When Na2CuSbS4 (I-42m, no. 121) is calculated with PET-OMat-S (machine-learned potential), the wavenumber of the lowest-lying optical phonon at the Brillouin zone centre (negative if imaginary) is 63.57 1/cm.